Computed values

| formula | symmetry | method | result |
|---|---|---|---|
| cubic YMgCu$_{4}$ | No. 216 | r²SCAN | states at the Fermi level per eV per atom of its element (Y 4d) 0.69; states at the Fermi level per eV per atom of its element (Cu 3d) 0.092 |
| Hf3RhO | Cmcm | r²SCAN | states at the Fermi level per eV per atom of its element (Hf 5d) 0.47; states at the Fermi level per eV per atom of its element (Rh 4d) 0.35; states at the Fermi level per eV per atom of its element (O 2p) 0.046 |